Calculated properties

formula  space group  system  method  remark  result
β-O  R-3m  -  r²SCAN+D3(BJ)  -  maximum atom-resolved spin moment 0.660 μB; total-energy difference E − E_C2/m 7.02 meV atom⁻¹
tetragonal F6 Mg1 Mn1 Rb2  No. 123  -  HSE06 hybrid DFT  not the ground state  maximum atom-resolved spin moment 4.651 μB
monoclinic Cu2 O10 P2 U1  No. 12  -  PBEsol+SOC  -  maximum atom-resolved spin moment 0.600 μB; largest magnitude of the atomic orbital moment μ_L 0.050 μB
trigonal Ba1 Fe1 O8 S2  No. 164  [0001] axis strained uniaxially by +1.5%  r2SCAN meta-GGA  -  maximum atom-resolved spin moment 3.598 μB; energy relative to the unstrained structure 0.585 meV atom⁻¹; uniaxial normal stress (compression negative) 0.867 GPa
Cu2InNiF8  Cmmm  -  HSE06 hybrid DFT  -  maximum atom-resolved spin moment 1.796 μB
triclinic C14H22CuN4  No. 2  pressurized to 1 GPa  r²SCAN+D3(BJ)  -  maximum atom-resolved spin moment 0.613 μB
monoclinic Cu1 F8 Sr2  No. 12  -  PBEsol+U  -  maximum atom-resolved spin moment 0.631 μB
rhombohedral vanadium diselenide (VSe2)  No. 160  pressurized to 0.5 GPa  r²SCAN+D3(BJ)  -  maximum atom-resolved spin moment 1.118 μB
PbMn2F6  P-31m  spins ferromagnetic  HSE06 hybrid DFT  -  maximum atom-resolved spin moment 4.642 μB
Ag2CoSnS4  I-4  -  r²SCAN+rVV10  -  maximum atom-resolved spin moment 2.349 μB
tetragonal O4 Sn1 V1  No. 109  ferromagnetic alignment  HSE06 hybrid DFT  -  maximum atom-resolved spin moment 1.012 μB
tetragonal O1 P1 U1  No. 129  -  AM05+U+SOC  -  maximum atom-resolved spin moment 1.672 μB; largest magnitude of the atomic orbital moment μ_L 3.166 μB
CrAl  Fd-3m  -  r2SCAN meta-GGA  -  maximum atom-resolved spin moment 2.870 μB; M_orb for the most magnetic atomic species -0.012 μB
monoclinic Al1 Ba1 O6 Ti2  No. 8  [001] axis strained uniaxially by -2%  HSE06 hybrid DFT  -  maximum atom-resolved spin moment 0.875 μB
tetragonal Gd1 O4 Sb1  No. 88  -  HSE06 hybrid DFT  -  maximum atom-resolved spin moment 6.944 μB
FeIr2Zn  R-3m  spins tetrahedral  AM05  -  maximum atom-resolved spin moment 2.471 μB
tetragonal F2 O1 Pu2 S1  No. 115  -  rev-vdW-DF2+U+SOC  -  maximum atom-resolved spin moment 4.727 μB; largest magnitude of the atomic orbital moment μ_L 3.195 μB
trigonal Al1 F6 Ni1 Tl1  No. 149  (0001) biaxial strain, ε_∥ = +3.6%, ε_⊥ = 0  WC  -  maximum atom-resolved spin moment 1.703 μB
Na3Mn2BiO6  C2  -  mBJ  -  maximum atom-resolved spin moment 3.567 μB
hexagonal Fe1 Si1 Ti1  No. 194  in the TiFeGe lattice  DFT (PBEsol)  doubtful  maximum atom-resolved spin moment 0.000 μB
tetragonal Fe2 Mg1 Mn1 N1  No. 123  (001) biaxial strain, ε_∥ = +2%, ε_⊥ = 0  sX-LDA  -  maximum atom-resolved spin moment 3.968 μB
monoclinic Ca2 O8 V3  No. 12  under biaxial strain of -1.5% in the (001) plane  r2SCAN meta-GGA  -  maximum atom-resolved spin moment 0.876 μB; energy relative to the unstrained structure 13.00 meV atom⁻¹; average in-plane normal stress (+ tensile, − compressive) -2.822 GPa
tetragonal Ni2 S1 Se1  No. 115  in the Pt2SSe lattice  DFT (PBEsol)  doubtful  maximum atom-resolved spin moment 0.056 μB
trigonal Br6 Hf1 V1  No. 162  up-up-down magnetic order  DFT-LDA  -  maximum atom-resolved spin moment 2.299 μB; E − E(FM start) -44.12 meV per V atom